Relaxed structures from a DFT study of these cases:
- bis(ethylbenzene)molybdenum adsorbed on wurtzite CoO(0001) with 5.7 bridging OH per nm² (a model of cobalt's native oxide)
- the reaction Mo(PhEt)2 → Mo(PhEt)* + PhEt (Mo(PhEt)2 = bis(ethylbenzene)molybdenum) on wurtzite CoO(0001) with 5.7 bridging OH per nm² (a model of cobalt's native oxide)
- the reaction O-H* + Mo(PhEt)2 → O-Mo(PhEt)(PhEt·H)* (Mo(PhEt)2 = bis(ethylbenzene)molybdenum) on wurtzite CoO(0001) with 5.7 bridging OH per nm² (a model of cobalt's native oxide)
- the reaction Mo(PhEt)2 → C16H19Mo* + H* (by C-H scission; Mo(PhEt)2 = bis(ethylbenzene)molybdenum) on wurtzite CoO(0001) with 5.7 bridging OH per nm² (a model of cobalt's native oxide)

They can include metastable forms and reference structures, such as a clean host or a free molecule. Learned potentials proposed many of the starting structures, and made any amorphous part.

A slab (C8Co48H26MoO56), relaxed in r2SCAN+rVV10 with the first 40 atoms held:
139
Lattice="12.7368 0 0 -6.3684 11.0304 0 0 0 32.5" pbc="T T F"
H 1.754 0.906 6.001
H 8.122 0.905 6.001
H 0.161 3.662 6
H 6.529 3.664 6.001
H -1.429 6.42 6.001
H 4.937 6.42 6.001
H -3.023 9.176 6.001
H 3.343 9.178 6.001
O 1.616 0.842 6.953
O 7.983 0.842 6.953
O 4.662 0.851 7.036
O 11.029 0.853 7.035
O 0.023 3.598 6.952
O 3.07 3.609 7.035
O 6.391 3.6 6.953
O 9.437 3.61 7.036
O -1.568 6.356 6.953
O 1.477 6.366 7.036
O 4.799 6.357 6.953
O 7.845 6.368 7.035
O -3.161 9.113 6.953
O -0.115 9.124 7.035
O 3.206 9.114 6.953
O 6.253 9.126 7.036
Co -0.131 1.685 7.573
Co 6.238 1.686 7.574
Co -1.722 4.443 7.574
Co 4.645 4.444 7.574
Co -3.314 7.199 7.574
Co 3.053 7.201 7.574
Co -4.906 9.958 7.574
Co 1.46 9.959 7.574
Co 3.228 1.888 7.74
Co 9.595 1.89 7.74
Co 1.635 4.645 7.739
Co 8.002 4.647 7.74
Co 0.044 7.403 7.741
Co 6.411 7.405 7.74
Co -1.55 10.16 7.74
Co 4.818 10.162 7.739
O 6.311 1.769 9.52
O -0.111 1.904 9.52
O -1.631 4.629 9.536
O 4.806 4.562 9.495
O 3.146 7.271 9.517
O -3.243 7.417 9.516
O 1.56 10.045 9.516
O -4.857 10.176 9.512
O 3.245 1.787 9.685
O 9.488 1.917 9.691
O 1.619 4.551 9.7
O 7.976 4.684 9.702
O 0.065 7.301 9.71
O 6.38 7.445 9.698
O -1.536 10.073 9.711
O 4.746 10.168 9.692
Co 7.911 0.857 10.147
Co 1.51 1.003 10.103
Co 6.389 3.618 10.117
Co 4.779 6.407 10.112
Co -1.653 6.486 10.15
Co 3.155 9.12 10.128
Co -0.059 3.718 10.25
Co -3.257 9.264 10.15
Co 11.08 0.997 10.341
Co 3.249 3.646 10.282
Co 4.801 0.872 10.44
Co 9.554 3.759 10.392
Co 1.639 6.371 10.436
Co 7.962 6.532 10.39
Co 0.044 9.137 10.4
Co 6.347 9.29 10.381
O 1.446 1.158 12.009
O 6.534 3.414 12.018
O 4.894 6.233 12.012
O 3.227 8.912 12.032
O 7.959 0.639 12.051
O -1.765 6.57 12.072
O -3.365 9.4 12.071
O 3.427 3.63 12.235
O -0.03 3.774 12.205
O 10.97 1.025 12.314
O 4.815 0.793 12.446
O 9.543 3.801 12.391
O 1.711 6.247 12.43
O 7.917 6.61 12.386
O 0.099 9.026 12.4
O 6.296 9.377 12.379
Co -0.115 1.952 12.832
Co 5.086 4.481 12.769
Co 7.847 4.682 12.841
Co 3.379 7.166 12.833
Co -3.211 7.609 12.846
Co 4.55 10.161 12.844
Co -4.847 10.432 12.766
Co 6.501 1.668 12.865
Co 3.131 1.883 12.912
Co 9.301 1.885 12.862
Co -1.578 4.787 12.863
Co -0.011 7.118 12.882
Co 6.203 7.463 12.862
Co -1.614 9.926 12.876
Co 1.764 9.926 12.858
Co 1.736 4.281 12.953
O 6.425 4.777 14.228
O 4.762 7.497 14.246
O 2.353 0.453 14.304
O 7.893 1.977 14.27
O -0.634 5.829 14.258
O -2.27 8.661 14.257
O 3.148 10.238 14.263
O -0.028 1.816 14.785
H 7.779 2.76 14.82
H -0.003 5.312 14.776
H 6.286 5.549 14.789
H 4.601 8.243 14.835
H -3.342 10.991 14.792
H 3.008 11.012 14.82
H 3.376 5.227 14.944
H -1.687 8.188 14.86
H -0.148 0.904 15.079
Mo 1.952 2.44 15.105
H 4.941 3.319 15.252
C 3.078 4.377 15.552
H 5.052 0.867 15.702
C 3.99 3.323 15.774
H 1.216 5.318 16.223
C 1.829 4.429 16.264
C 3.599 2.185 16.521
C 4.53 1.015 16.657
H 3.949 0.105 16.852
C 1.529 3.388 17.165
C 2.365 2.254 17.272
H 6.169 2.095 17.572
H 0.569 3.384 17.667
H 6.225 0.349 17.842
C 5.56 1.211 17.769
H 2.064 1.413 17.886
H 5.069 1.349 18.734

A slab (C8Co48H26MoO56), relaxed in r2SCAN+rVV10 with the first 40 atoms held:
139
Lattice="12.7368 0 0 -6.3684 11.0304 0 0 0 32.5" pbc="T T F"
H 1.754 0.906 6.001
H 8.122 0.905 6.001
H 0.161 3.662 6
H 6.529 3.664 6.001
H -1.429 6.42 6.001
H 4.937 6.42 6.001
H -3.023 9.176 6.001
H 3.343 9.178 6.001
O 1.616 0.842 6.953
O 7.983 0.842 6.953
O 4.662 0.851 7.036
O 11.029 0.853 7.035
O 0.023 3.598 6.952
O 3.07 3.609 7.035
O 6.391 3.6 6.953
O 9.437 3.61 7.036
O -1.568 6.356 6.953
O 1.477 6.366 7.036
O 4.799 6.357 6.953
O 7.845 6.368 7.035
O -3.161 9.113 6.953
O -0.115 9.124 7.035
O 3.206 9.114 6.953
O 6.253 9.126 7.036
Co -0.131 1.685 7.573
Co 6.238 1.686 7.574
Co -1.722 4.443 7.574
Co 4.645 4.444 7.574
Co -3.314 7.199 7.574
Co 3.053 7.201 7.574
Co -4.906 9.958 7.574
Co 1.46 9.959 7.574
Co 3.228 1.888 7.74
Co 9.595 1.89 7.74
Co 1.635 4.645 7.739
Co 8.002 4.647 7.74
Co 0.044 7.403 7.741
Co 6.411 7.405 7.74
Co -1.55 10.16 7.74
Co 4.818 10.162 7.739
O -0.05 1.833 9.533
O 6.33 1.778 9.52
O 4.74 4.536 9.518
O -1.629 4.611 9.54
O 3.201 7.324 9.493
O -3.224 7.372 9.528
O 1.541 10.047 9.517
O -4.842 10.157 9.524
O 3.232 1.825 9.72
O 9.519 1.912 9.696
O 1.619 4.557 9.697
O 7.961 4.653 9.706
O 0.01 7.317 9.689
O 6.392 7.411 9.694
O -1.535 10.093 9.708
O 4.741 10.173 9.686
Co 7.933 0.859 10.133
Co 6.351 3.629 10.12
Co 4.783 6.39 10.112
Co -3.229 9.231 10.114
Co 3.145 9.153 10.147
Co 1.552 0.957 10.199
Co -0.05 3.674 10.19
Co -1.647 6.447 10.227
Co 1.641 6.43 10.295
Co 6.334 9.264 10.333
Co 4.809 0.89 10.41
Co 11.104 0.986 10.356
Co 3.207 3.663 10.409
Co 9.551 3.75 10.4
Co 7.969 6.496 10.392
Co 0.032 9.132 10.421
O 8.003 0.659 12.042
O 6.429 3.432 12.029
O 4.868 6.21 12.013
O 3.204 8.955 12.05
O -3.324 9.289 12.04
O -0.002 3.585 12.131
O 1.603 0.97 12.158
O 1.763 6.416 12.239
O -1.726 6.479 12.174
O 11.011 1.031 12.337
O 6.206 9.302 12.315
O 4.83 0.811 12.431
O 3.218 3.682 12.423
O 9.507 3.805 12.407
O 7.908 6.566 12.396
O 0.059 9.1 12.409
Co 6.54 1.678 12.823
Co -0.001 1.813 12.845
Co 4.966 4.474 12.809
Co 1.528 4.6 12.827
Co -1.527 4.661 12.812
Co 0.013 7.193 12.847
Co 3.389 7.212 12.845
Co -4.877 10.16 12.783
Co 3.196 1.791 12.928
Co 9.338 1.897 12.867
Co 7.786 4.65 12.87
Co 6.19 7.409 12.862
Co -3.195 7.52 12.852
Co -1.653 9.94 12.88
Co 1.742 9.953 12.883
Co 4.53 10.17 12.853
O 0.02 5.426 14.026
O 7.905 1.994 14.259
O 6.339 4.719 14.253
O 4.766 7.485 14.26
O -2.3 8.637 14.297
O 3.136 10.282 14.289
O -4.376 10.335 14.7
H 9.352 0.042 14.821
O 0.219 1.395 14.782
H 4.97 2.503 14.797
H 7.769 2.783 14.797
H 6.203 5.481 14.828
H 4.634 8.245 14.838
H -1.665 8.232 14.898
H -3.644 9.698 14.857
H -0.015 5.44 14.984
H -0.357 0.676 15.07
H 3.114 4.157 15.074
H 5.779 0.234 15.159
Mo 2.197 1.194 15.395
C 4.181 2.297 15.516
C 3.128 3.27 15.693
C 5.432 0.206 16.2
C 4.306 1.184 16.372
H -1.302 10.222 16.387
C 2.213 3.102 16.742
H 6.994 1.518 16.927
H 1.393 3.8 16.853
H 1.05 10.836 16.965
C 6.608 0.518 17.126
C 3.244 0.92 17.281
C 2.201 1.9 17.481
H 3.252 0.015 17.875
H 6.304 0.469 18.173
H 1.417 1.707 18.2

A slab (C16Co48H36MoO56, net moment 2 μB), relaxed in r2SCAN+rVV10 with the first 40 atoms held:
157
Lattice="12.7368 0 0 -6.3684 11.0304 0 0 0 32.5" pbc="T T F"
H 1.754 0.906 6.001
H 8.122 0.905 6.001
H 0.161 3.662 6
H 6.529 3.664 6.001
H -1.429 6.42 6.001
H 4.937 6.42 6.001
H -3.023 9.176 6.001
H 3.343 9.178 6.001
O 1.616 0.842 6.953
O 7.983 0.842 6.953
O 4.662 0.851 7.036
O 11.029 0.853 7.035
O 0.023 3.598 6.952
O 3.07 3.609 7.035
O 6.391 3.6 6.953
O 9.437 3.61 7.036
O -1.568 6.356 6.953
O 1.477 6.366 7.036
O 4.799 6.357 6.953
O 7.845 6.368 7.035
O -3.161 9.113 6.953
O -0.115 9.124 7.035
O 3.206 9.114 6.953
O 6.253 9.126 7.036
Co -0.131 1.685 7.573
Co 6.238 1.686 7.574
Co -1.722 4.443 7.574
Co 4.645 4.444 7.574
Co -3.314 7.199 7.574
Co 3.053 7.201 7.574
Co -4.906 9.958 7.574
Co 1.46 9.959 7.574
Co 3.228 1.888 7.74
Co 9.595 1.89 7.74
Co 1.635 4.645 7.739
Co 8.002 4.647 7.74
Co 0.044 7.403 7.741
Co 6.411 7.405 7.74
Co -1.55 10.16 7.74
Co 4.818 10.162 7.739
O 6.335 1.8 9.511
O -0.102 1.931 9.524
O 4.714 4.542 9.523
O 3.185 7.295 9.506
O 1.576 10.033 9.504
O -4.839 10.15 9.507
O -1.672 4.635 9.558
O -3.182 7.33 9.554
O 3.214 1.818 9.693
O 9.508 1.88 9.686
O 1.602 4.538 9.704
O 7.916 4.672 9.702
O -0.009 7.259 9.673
O 6.406 7.411 9.706
O -1.553 10.08 9.689
O 4.774 10.166 9.694
Co 7.913 0.841 10.115
Co 1.499 0.979 10.091
Co 6.319 3.638 10.149
Co 4.789 6.392 10.127
Co 3.174 9.132 10.142
Co -3.239 9.204 10.111
Co 11.114 0.989 10.343
Co 9.508 3.729 10.299
Co -0.097 3.753 10.286
Co 1.626 6.397 10.331
Co 0.034 9.088 10.324
Co 4.801 0.891 10.35
Co 3.188 3.643 10.407
Co -1.631 6.418 10.372
Co 7.987 6.508 10.427
Co 6.366 9.262 10.376
O 7.94 0.643 12.013
O 1.431 1.042 12.005
O 4.933 6.215 12.031
O 3.258 8.958 12.046
O -3.377 9.258 12.026
O 6.367 3.445 12.056
O -0.108 3.845 12.22
O 4.815 0.869 12.339
O 11.028 1.024 12.323
O 9.261 3.674 12.322
O 1.837 6.285 12.295
O -1.471 6.54 12.335
O 0.027 9.309 12.289
O 3.258 3.537 12.419
O 8.007 6.579 12.445
O 6.301 9.317 12.371
Co 0.392 7.503 12.585
Co 6.493 1.69 12.844
Co -0.069 1.99 12.773
Co 3.439 7.202 12.848
Co -1.7 10.029 12.798
Co -4.822 10.298 12.794
Co 3.104 1.656 12.895
Co 9.267 1.716 12.938
H 9.983 4.043 12.883
Co 4.903 4.469 12.85
Co 7.652 4.702 12.901
Co 6.266 7.418 12.884
Co -3.048 7.545 12.9
Co 1.763 9.951 12.859
Co 4.596 10.16 12.854
Co 1.637 4.454 12.988
Co -1.048 5.083 13.49
O 2.506 0.268 14.235
H 10.886 2.128 14.196
O 7.823 1.848 14.301
O 6.258 4.776 14.295
O 4.817 7.522 14.276
O -2.241 8.836 14.261
O 3.166 10.275 14.258
O 0.911 2.533 14.421
O 0.723 5.144 14.622
H -3.26 10.735 14.739
H 1.433 1.787 14.763
H 4.685 8.315 14.81
H 7.775 2.611 14.888
H 6.137 5.547 14.862
H -1.544 8.554 14.86
H 3.008 11.002 14.871
C -2.062 4.154 14.984
H 1.076 5.965 14.983
C 10.765 2.729 15.098
H 8.564 6.25 15.337
H -1.731 6.783 15.357
H 4.461 3.539 15.518
H 2.257 7.769 15.66
Mo -0.179 3.649 15.924
H 3.911 5.897 15.998
C 3.585 3.766 16.117
H 0.556 7.499 16.09
C -1.984 4.889 16.244
C -2.213 6.367 16.248
C -3.703 6.706 16.216
H -3.864 7.784 16.163
H 11.241 0.968 16.325
C 11.07 2.038 16.318
C 3.279 5.109 16.401
H 3.086 1.715 16.46
C 1.536 7.787 16.482
C 2.82 2.749 16.647
H 1.458 8.825 16.813
H 8.53 6.311 17.101
H -1.736 6.827 17.121
C 2.213 5.437 17.225
C 1.693 3.041 17.444
C -1.553 2.805 17.505
C -1.773 4.208 17.47
C 1.962 6.868 17.629
C 1.387 4.401 17.725
H 1.229 2.25 18.017
H 2.88 7.268 18.072
H -1.259 2.327 18.43
H -1.656 4.789 18.377
H 1.201 6.89 18.415
H 0.692 4.637 18.519

A slab (C16Co48H36MoO56), relaxed in r2SCAN+rVV10 with the first 40 atoms held:
157
Lattice="12.7368 0 0 -6.3684 11.0304 0 0 0 32.5" pbc="T T F"
H 1.754 0.906 6
H 8.122 0.905 6.001
H 0.161 3.662 6
H 6.529 3.664 6.001
H -1.429 6.42 6.001
H 4.937 6.42 6
H -3.023 9.176 6.001
H 3.343 9.178 6.001
O 1.616 0.842 6.953
O 7.983 0.842 6.953
O 4.662 0.851 7.036
O 11.029 0.853 7.035
O 0.023 3.598 6.952
O 3.07 3.609 7.035
O 6.391 3.6 6.953
O 9.437 3.61 7.036
O -1.568 6.356 6.953
O 1.477 6.366 7.036
O 4.799 6.357 6.953
O 7.845 6.368 7.035
O -3.161 9.113 6.953
O -0.115 9.124 7.035
O 3.206 9.114 6.953
O 6.253 9.126 7.036
Co -0.131 1.685 7.573
Co 6.238 1.686 7.574
Co -1.722 4.443 7.574
Co 4.645 4.444 7.574
Co -3.314 7.199 7.574
Co 3.053 7.201 7.574
Co -4.906 9.958 7.574
Co 1.46 9.959 7.574
Co 3.228 1.888 7.74
Co 9.595 1.89 7.74
Co 1.635 4.645 7.739
Co 8.002 4.647 7.74
Co 0.044 7.403 7.741
Co 6.411 7.405 7.739
Co -1.55 10.16 7.74
Co 4.818 10.162 7.739
O 6.356 1.785 9.517
O -0.096 1.896 9.517
O 4.762 4.532 9.512
O -1.683 4.653 9.515
O 3.168 7.297 9.509
O -3.268 7.41 9.513
O 1.58 10.06 9.513
O -4.855 10.175 9.51
O 3.246 1.788 9.701
O 9.543 1.924 9.703
O 1.652 4.547 9.701
O 7.948 4.68 9.702
O 0.067 7.308 9.703
O 6.372 7.438 9.701
O -1.526 10.065 9.703
O 4.77 10.207 9.703
Co 7.96 0.876 10.142
Co 1.512 0.992 10.127
Co 6.367 3.63 10.15
Co -0.078 3.745 10.134
Co 4.777 6.387 10.108
Co -1.664 6.5 10.129
Co 3.186 9.146 10.121
Co -3.256 9.258 10.126
Co 4.838 0.875 10.387
Co 11.115 1.019 10.423
Co 3.241 3.628 10.384
Co 9.524 3.766 10.408
Co 1.654 6.385 10.386
Co 7.948 6.518 10.41
Co 0.065 9.147 10.385
Co 6.353 9.287 10.385
O 8.065 0.669 12.044
O 1.428 1.086 12.044
O 4.867 6.191 12.007
O -1.733 6.624 12.044
O 3.295 8.935 12.02
O -3.341 9.36 12.042
O 6.467 3.442 12.055
O -0.155 3.847 12.052
O 4.919 0.781 12.383
O 11.061 1.084 12.43
O 3.312 3.523 12.379
O 9.486 3.831 12.395
O 1.741 6.288 12.382
O 7.918 6.575 12.407
O 0.155 9.06 12.386
O 6.314 9.341 12.382
Co 6.606 1.695 12.842
Co -0.047 2.064 12.836
Co 4.968 4.446 12.822
Co -1.634 4.838 12.827
Co 3.406 7.19 12.839
Co 6.198 7.42 12.847
Co -3.214 7.584 12.846
Co -1.589 9.898 12.828
Co 1.835 9.95 12.836
Co -4.817 10.338 12.836
Co 3.177 1.619 12.852
Co 1.589 4.389 12.865
Co 0.017 7.16 12.852
Co 4.607 10.192 12.863
Co 9.331 1.932 12.973
Co 7.787 4.653 12.96
O 2.532 0.329 14.233
O 0.964 3.088 14.232
O 6.279 4.864 14.249
O -0.607 5.882 14.218
O -2.224 8.633 14.23
O 7.885 2.034 14.315
O 4.781 7.483 14.261
O 3.213 10.164 14.275
H 5.436 0.442 14.684
H 6.075 5.681 14.724
H 1.554 2.579 14.8
H -0.03 5.4 14.821
H -1.627 8.153 14.814
H 4.625 8.271 14.797
H -3.25 10.845 14.801
H 3.081 10.885 14.91
H 4.452 2.67 14.974
H -1.36 3.242 14.973
H -2.638 5.326 15.386
H 0.859 9.875 15.37
C 10.462 3.24 15.565
C 5.825 0.49 15.7
C 9.771 4.37 15.779
H 7.657 4.161 15.965
H 10.74 1.145 16.097
C 4.349 2.522 16.059
C 0.509 10.627 16.069
Mo 7.742 1.64 16.229
H 3.38 2.024 16.198
C 10.085 1.998 16.245
H 3.619 4.54 16.264
C 5.438 1.585 16.494
C 8.536 4.304 16.625
C 4.338 3.877 16.749
H 5.32 4.349 16.685
H 8.332 5.265 17.111
C 1.07 10.694 17.371
C 9.485 2.146 17.532
C 8.581 3.21 17.7
H 1.803 9.969 17.695
C 6.083 1.68 17.766
H 4.054 3.794 17.8
C 6.949 0.653 18.238
H 9.696 1.472 18.356
H 5.829 2.497 18.426
H 7.187 4.186 18.995
C 8.13 3.635 19.069
H 9.407 5.4 19.139
H 7.419 0.77 19.206
H 7.943 2.763 19.701
C 9.184 4.518 19.743
H 10.116 3.968 19.879
H 8.84 4.86 20.721

A slab (C16Co48H36MoO56), relaxed in r2SCAN+rVV10 with the first 40 atoms held:
157
Lattice="12.7368 0 0 -6.3684 11.0304 0 0 0 32.5" pbc="T T F"
H 1.754 0.906 6.001
H 8.122 0.905 6.001
H 0.161 3.662 6
H 6.529 3.664 6.001
H -1.429 6.42 6.001
H 4.937 6.42 6.001
H -3.023 9.176 6.001
H 3.343 9.178 6.001
O 1.616 0.842 6.953
O 7.983 0.842 6.953
O 4.662 0.851 7.036
O 11.029 0.853 7.035
O 0.023 3.598 6.952
O 3.07 3.609 7.035
O 6.391 3.6 6.953
O 9.437 3.61 7.036
O -1.568 6.356 6.953
O 1.477 6.366 7.036
O 4.799 6.357 6.953
O 7.845 6.368 7.035
O -3.161 9.113 6.953
O -0.115 9.124 7.035
O 3.206 9.114 6.953
O 6.253 9.126 7.036
Co -0.131 1.685 7.573
Co 6.238 1.686 7.574
Co -1.722 4.443 7.574
Co 4.645 4.444 7.574
Co -3.314 7.199 7.574
Co 3.053 7.201 7.574
Co -4.906 9.958 7.574
Co 1.46 9.959 7.574
Co 3.228 1.888 7.74
Co 9.595 1.89 7.74
Co 1.635 4.645 7.739
Co 8.002 4.647 7.74
Co 0.044 7.403 7.741
Co 6.411 7.405 7.74
Co -1.55 10.16 7.74
Co 4.818 10.162 7.739
O 6.324 1.762 9.519
O -0.033 1.863 9.548
O 4.756 4.524 9.508
O -1.635 4.621 9.527
O 3.16 7.279 9.513
O -3.257 7.399 9.517
O 1.543 10.053 9.51
O -4.862 10.196 9.528
O 3.196 1.763 9.679
O 9.554 1.907 9.705
O 1.63 4.55 9.701
O 7.951 4.657 9.7
O 0.056 7.3 9.705
O 6.356 7.423 9.692
O -1.544 10.059 9.701
O 4.731 10.204 9.684
Co 7.945 0.873 10.117
Co 6.352 3.609 10.134
Co 4.766 6.363 10.12
Co -1.656 6.473 10.133
Co 3.151 9.137 10.091
Co -3.27 9.255 10.122
Co -0.046 3.703 10.209
Co 1.528 0.969 10.326
Co 6.324 9.284 10.326
Co 4.784 0.867 10.389
Co 11.15 1.009 10.405
Co 3.223 3.585 10.365
Co 9.547 3.757 10.38
Co 1.643 6.373 10.399
Co 7.939 6.506 10.371
Co 0.037 9.136 10.388
O 8.049 0.657 12.016
O 6.456 3.415 12.035
O 4.898 6.204 12.026
O 3.232 8.957 11.989
O -3.353 9.329 12.049
O -0.147 3.774 12.145
O -1.748 6.563 12.058
O 1.654 1.112 12.272
O 3.245 3.784 12.336
O 6.236 9.372 12.307
O 4.919 0.66 12.408
O 11.135 1.093 12.407
O 9.503 3.823 12.381
O 1.708 6.327 12.402
O 7.886 6.563 12.368
O 0.1 9.023 12.395
Co 3.548 1.968 12.627
Co 6.534 1.638 12.842
Co 9.368 1.903 12.811
Co 4.997 4.456 12.841
Co 3.409 7.214 12.777
Co -3.242 7.532 12.792
Co 6.205 7.469 12.815
Co 1.76 9.938 12.824
Co 4.542 10.205 12.821
Co -4.863 10.318 12.753
Co 7.781 4.641 12.853
Co -1.624 4.79 12.877
Co -0.021 7.134 12.875
Co -1.626 9.836 12.862
Co 1.511 4.446 12.963
Co 0.03 2.028 13.051
O 7.93 1.978 14.219
O 4.798 7.607 14.197
O 3.123 10.157 14.249
O 6.392 4.733 14.276
O -0.686 5.876 14.277
O -2.344 8.588 14.29
O 1.156 3.088 14.367
H 4.635 8.407 14.712
H 10.372 1.521 14.84
H 7.766 2.757 14.765
H 6.299 5.53 14.811
H 1.794 7.424 14.766
H -3.587 9.532 14.809
O -4.451 10.039 14.77
H -0.115 5.461 14.935
H -1.765 8.087 14.877
H 2.981 10.866 14.884
H 3.919 5.827 14.992
H 5.654 10.666 15.14
H -4.344 10.89 15.221
H 9.769 3.821 15.355
H 4.471 3.508 15.593
C 11.008 1.487 15.715
C 3.285 5.284 15.685
Mo 0.28 2.356 15.804
C 11.956 0.431 15.872
C 1.917 7.391 15.86
H 2.816 7.988 16.042
C 3.615 3.99 16.052
H 0.582 9.06 16.094
C 2.196 5.966 16.258
H -0.196 7.491 16.346
C 9.972 3.704 16.427
C 0.721 8.061 16.514
C 10.966 2.596 16.613
H -2.324 4.65 16.758
H 8.248 2.472 16.897
C 0.114 0.443 16.982
C 2.863 3.33 17.022
H 7.927 4.21 16.968
H -5.545 10.669 17.119
C 8.669 3.438 17.183
C 1.444 5.297 17.213
H 3.151 2.345 17.372
C 1.783 3.996 17.604
H 0.857 8.169 17.593
C -0.917 2.545 17.749
H 0.614 5.792 17.705
C -0.003 1.48 17.938
H 8.842 3.418 18.261
H -0.915 3.388 18.428
H 1.287 3.564 18.456
H 0.704 1.515 18.755
